According to hybrid DFT (HSE06), an O vacancy with 2 N in place of 2 O beside it near the interface of monoclinic HfO2(001) on amorphous SiO2 (0.2 Å into the monoclinic HfO2 from interface 1) (remark: one site in one model; involves a charge at which two N have bonded as N2 or its anion; the defect moves or rebonds away from this site; this method missed its lab check) has a one third of the trace of the 14N hyperfine tensor A, atom with the most spin, charge state +3 of 36.3 MHz.

According to hybrid DFT (HSE06), near-interfacial V_O defect with one N atom added, a-SiO2 on a-InGaZnO4 (6.3 Å into the amorphous InGaZnO4 from interface 2) (remark: one site in one model; this method missed its lab check) has a one third of the trace of the 14N hyperfine tensor A, atom with the most spin, charge state +2 of 31.2 MHz.